Crystal & Case & Method & Remark & Highest zone-center phonon frequency [cm-1] \\
\hline
NbSSe & free-standing 2D crystal & GGA-PBE & without LO-TO splitting & 361 \\